First-principles data

rev-vdW-DF2 run on AlCl₂ adsorbed on the Al/Co-terminated CoAl(110) surface finished: net Bader charge on the adsorbate = 0.41 e, work function change on adsorption (one adsorbate per 0.91 nm²) = 0.45 eV, highest harmonic wavenumber of the adsorbate = 537 cm-1